{"compound": "Ta5NbN6", "space_group": "P-62m", "method": "DFT-PBEsol", "a-axis length [Å]": 5.180, "lattice constant c [Å]": 5.788, "density ρ [g cm⁻³]": 13.36, "mean nearest-neighbor separation [Å]": 2.078, "minimum distance between any two atoms [Å]": 2.038}